HSE06 + Boltzmann transport with a constant relaxation time run on SrPtIn in Pnma, no. 62, structure optimized with r2SCAN, axes chosen so that c > a > b (remark: the same calculation in r2SCAN missed its lab check on Hall coefficients for a constant mean free path; so anisotropic that a polycrystal's value can lie far from the mean) finished: ordinary RH at 295 K (H ∥ a, low-field limit, negative if electron-like) = 5.18 ×10⁻¹⁰ m³/C, weak-field ordinary Hall coefficient at 295 K with the magnetic field along the b axis = -0.544 ×10⁻¹⁰ m³/C, low-field ordinary RH (295 K, H ∥ c) = 2.42 ×10⁻¹⁰ m³/C, orientation-averaged normal Hall coefficient at 295 K (low field, negative for n-type conduction) = 2.35 ×10⁻¹⁰ m³/C
RPBE + Boltzmann transport with electron-phonon scattering run on Heusler LiIrGa2 (remark: the same calculation in r2SCAN missed its lab check on Hall coefficients for a constant mean free path) finished: normal Hall coefficient at 295 K (low field, negative for n-type conduction) = 1.17 ×10⁻¹⁰ m³/C, μ_Hall (T = 295 K, e-ph scattering only) = 5.8 cm² V⁻¹ s⁻¹
RPBE + Boltzmann transport with electron-phonon scattering run on CsCl-type CuBe (remark: the same calculation in r2SCAN missed its lab check on Hall coefficients for a constant mean free path) finished: normal Hall coefficient at 295 K (low field, negative for n-type conduction) = 0.325 ×10⁻¹⁰ m³/C, μ_Hall (T = 295 K, e-ph scattering only) = 7.4 cm² V⁻¹ s⁻¹
r2SCAN + Boltzmann transport with a constant mean free path run on Pt8In2As in P4/mmm, no. 123, after r2SCAN structural relaxation (remark: this method missed its lab check) finished: ordinary RH at 295 K (H ∥ a, low-field limit, negative if electron-like) = 6.81 ×10⁻¹⁰ m³/C, low-field ordinary RH (295 K, H ∥ c) = 9.67 ×10⁻¹⁰ m³/C, orientation-averaged normal Hall coefficient at 295 K (low field, negative for n-type conduction) = 7.76 ×10⁻¹⁰ m³/C
r2SCAN + Boltzmann transport with a constant mean free path run on Hf2Pd in Fd-3m, r2SCAN structure (remark: this method missed its lab check; it has a gap, or nearly one, in some functional, so may be no metal) finished: normal Hall coefficient at 295 K (low field, negative for n-type conduction) = 4.58 ×10⁻¹⁰ m³/C
r2SCAN + Boltzmann transport with electron-phonon scattering run on L12 ScIr3 in Pm-3m, no. 221 (remark: this method missed its lab check on Hall coefficients for a constant mean free path) finished: normal Hall coefficient at 295 K (low field, negative for n-type conduction) = 1.46 ×10⁻¹⁰ m³/C, μ_Hall (T = 295 K, e-ph scattering only) = 6.8 cm² V⁻¹ s⁻¹
HSE06 + Boltzmann transport with a constant mean free path run on tetragonal titanium beryllide, after r2SCAN structural relaxation (remark: the same calculation in r2SCAN missed its lab check; so anisotropic that a polycrystal's value can lie far from the mean) finished: ordinary RH at 295 K (H ∥ a, low-field limit, negative if electron-like) = 1.54 ×10⁻¹⁰ m³/C, low-field ordinary RH (295 K, H ∥ c) = 6.13 ×10⁻¹⁰ m³/C, orientation-averaged normal Hall coefficient at 295 K (low field, negative for n-type conduction) = 3.07 ×10⁻¹⁰ m³/C
LAK + Boltzmann transport with a constant mean free path run on 1T-RhTe2 in P-3m1, r2SCAN structure (remark: the same calculation in r2SCAN missed its lab check; without dispersion, so weakly bound layers or chains may lie too far apart) finished: ordinary RH at 295 K (H ∥ a, low-field limit, negative if electron-like) = 1.23 ×10⁻¹⁰ m³/C, low-field ordinary RH (295 K, H ∥ c) = 3.99 ×10⁻¹⁰ m³/C, orientation-averaged normal Hall coefficient at 295 K (low field, negative for n-type conduction) = 2.15 ×10⁻¹⁰ m³/C